Ge4SeS3 in P-1, copper replacing germanium, at the 2i position of the ordered alloy, a site surrounded by 2 S and 1 Se atoms at 2.48 Å on average by r2SCAN+rVV10 -> distance from the Cu atom to its nearest neighbour, S (charge 0) 2.20 Å, displacement of the Cu atom from the lattice site (charge 0) 0.72 Å, distance from the Cu atom to its nearest neighbour, S (charge -1) 2.21 Å, displacement of the Cu atom from the lattice site (charge -1) 0.91 Å, distance from the Cu atom to its nearest neighbour, S (charge -3) 2.40 Å, displacement of the Cu atom from the lattice site (charge -3) 0.09 Å
Ge4Se3S in P-1, Cu on Ge's site, an ordered alloy, on the 2i site with 1 S + 2 Se neighbours at a mean 2.53 Å by hybrid DFT (HSE06) (remark: this charge state isn't settled) -> distance from the Cu atom to its nearest neighbour, S (charge +1) 2.21 Å, displacement of the Cu atom from the lattice site (charge +1) 0.86 Å